formula & functional & remark & intrinsic forward barrier from the minimum immediately before the transition state [eV] & E$_a$,rev from the local minimum directly following the TS [eV] \\
\hline
reaction Mo(HCl)(NH)* → Mo(NH)* + HCl* on β-Mo2N(001) & non-spin-polarized r2SCAN+rVV10//rev-vdW-DF2 in VASP & the same calculation in rev-vdW-DF2 missed its lab check; these minima needn't be the lowest & 0.380 & 0.171 \\
SiClF* → SiCl* + F* on the (010) surface of NiSi & non-spin-polarized r2SCAN+rVV10//rev-vdW-DF2 in VASP & the same calculation in rev-vdW-DF2 missed its lab check; these minima needn't be the lowest & 0.049 & 0.837 \\